First-principles data

Ca4Ag2Zn (R-3m) was studied in DFT-r2SCAN, where its mean Bader charge (Ca) equals 1.28 e, its mean Bader charge (Ag) equals -1.91 e and its mean Bader charge (Zn) equals -1.29 e.
orthorhombic Rh3Zn2Al (Cmmm) was studied in DFT-r2SCAN, where its mean Bader charge (Rh) equals -0.99 e, its mean Bader charge (Zn) equals 0.46 e and its mean Bader charge (Al) equals 2.06 e.
orthorhombic V2WRh5 (Pbam) was studied in DFT-r2SCAN, where its mean Bader charge (V) equals 1.20 e, its mean Bader charge (W) equals 0.59 e and its mean Bader charge (Rh) equals -0.60 e.
trigonal SrBiInCl6 (P-31c) was studied in r²SCAN+rVV10, where its mean Bader charge (Sr) equals 1.63 e, its mean Bader charge (Bi) equals 1.75 e, its mean Bader charge (In) equals 0.85 e and its mean Bader charge (Cl) equals -0.71 e.
hexagonal RbNa6Hg4 (P-6m2) was studied in DFT-r2SCAN, where its mean Bader charge (Rb) equals 0.66 e, its mean Bader charge (Na) equals 0.73 e and its mean Bader charge (Hg) equals -1.26 e.
orthorhombic LaCoH4 (Cmcm) was studied in DFT-r2SCAN, where its mean Bader charge (La) equals 1.80 e, its mean Bader charge (Co) equals 0.33 e and its mean Bader charge (H) equals -0.53 e.
monoclinic Au4GaGe (P2/m) was studied in DFT-r2SCAN, where its mean Bader charge (Au) equals -0.33 e, its mean Bader charge (Ga) equals 0.76 e and its mean Bader charge (Ge) equals 0.55 e.
Within DFT-r2SCAN, orthorhombic Mg2OSe (Pmmn) is found to have a mean Bader charge (Mg) of 1.72 e, a mean Bader charge (O) of -1.76 e and a mean Bader charge (Se) of -1.68 e.
tetragonal CsCl2F (P4/mmm) was studied in r²SCAN+rVV10, where its mean Bader charge (Cs) equals 0.91 e, its mean Bader charge (Cl) equals -0.08 e and its mean Bader charge (F) equals -0.76 e.
ferroelectric Sn2P2S6 was studied in DFT-r2SCAN, where its mean Bader charge (Sn) equals 1.14 e, its mean Bader charge (P) equals 1.34 e and its mean Bader charge (S) equals -0.83 e.
Within DFT-r2SCAN, rhombohedral Sc4Pd3Au (R-3m) is found to have a mean Bader charge (Sc) of 1.62 e, a mean Bader charge (Pd) of -1.57 e and a mean Bader charge (Au) of -1.77 e.
V5Ru6Zn (Immm) was studied in DFT-r2SCAN, where its mean Bader charge (V) equals 1.14 e, its mean Bader charge (Ru) equals -0.99 e and its mean Bader charge (Zn) equals 0.23 e.